GaAl₃N₄ in P4̄m2, tetragonal, under biaxial strain of -1.2% in the (110) plane / CHGNet 0.3.0 (machine-learned potential) / total energy per atom referenced to zero strain: 1.607 meV/atom / average in-plane stress (tensile positive): -1.974 GPa
MoWO₆ in P4mm, tetragonal, -2.4% equibiaxial strain in (001), other strain components zero / SevenNet-0 (machine-learned potential) / total energy per atom referenced to zero strain: 26.95 meV/atom / average in-plane stress (tensile positive): -12.83 GPa
ZrNb₂CN₂ in Immm, orthorhombic, same cell size and shape as TaNb₂CN₂ / DFT (PBE) / DOS near EF (about ±0.2 eV): 0.396 states/eV per atom
Ni₆SiGe₂ in P6̄, hexagonal / DFT (PBEsol) / formation enthalpy: -0.43 eV atom⁻¹
Ge₂Y₂Te₅ in P3̄m1, trigonal / DFT-LDA (remark: doubtful: it includes the strain energy of another functional's geometry) / formation enthalpy: -0.76 eV atom⁻¹
ZrTe₂ (zirconium ditelluride) in P3̄m1, trigonal, under biaxial strain of +1.5% in the (0001) plane / DFT-LDA / softest optical mode frequency at q = 0 (negative if unstable): 103.9 cm⁻¹
VNBr in Cmmm, orthorhombic, under 6 GPa pressure / revPBE / DOS near EF (about ±0.2 eV): 0.396 states/eV per atom / spin polarization around the Fermi energy: 68.20 % / maximum spin magnetic moment on a single atom: 1.017 μ_B
h-BN in P63/mmc, -2% biaxial strain in the (0001) plane / rev-vdW-DF2 / total energy per atom referenced to zero strain: 25.61 meV/atom / average in-plane stress (tensile positive): -23.76 GPa
ScInN2 in C2/m, -1.5% biaxial strain in the (001) plane / DFT (PBEsol) / electron effective mass m*: 0.42 m_0
Ge₄SnC₃ in P3m1, trigonal / PET-OMat-S (machine-learned potential) / single-crystal elastic constant C44: 49.01 GPa
K₂TaVO₆ in Fm3̄m, cubic / PBE+U / volume: 12.1 Å³ per atom
thortveitite-type scandium disilicate / GW (G₀W₀@PBE) / computed bandgap: 7.20 eV
Ni₃Cu₃Sn₂ in Pmm2, orthorhombic / DFT (PBE) / DOS near EF (about ±0.2 eV): 0.571 states/eV per atom
LiAgH₂ in Pmn2₁, orthorhombic / r2SCAN meta-GGA / electron effective mass m*: 0.58 m_0
InGaAl2N4 in P3m1, +3% uniaxial strain along [0001] / DFT (PBE) (remark: without LO-TO splitting) / highest Γ-point phonon frequency: 751 cm⁻¹
SnSiO₄ in C222₁, orthorhombic, under biaxial strain of -2% in the (001) plane / DFT (PBEsol) / maximum distance from O to its first-shell neighbors: 1.646 Å / out-of-plane strain normal to (001): 0.671 %